Crystal  Symmetry  Theory  Resistivity–mean free path product along the worst axis [×10⁻¹⁶ Ω m²]
Bi2SnIn6  C2/m, No. 12  r²SCAN+rVV10  17.0
Ca2NiSi3  Fmmm  r²SCAN  44.4
Au7Ag4Pd  P-1, No. 2  r²SCAN  15.9
GaCuY  P-6m2, No. 187  r²SCAN  22.0
Mo5Ti4  C2/m, No. 12  r²SCAN  12.9
RuCo4Sc5  P4/mmm, No. 123  r²SCAN  38.6
ZrCuP  I4/mmm  r²SCAN  23.0
GaZnAu2Y  I-4m2, No. 119  r²SCAN  15.3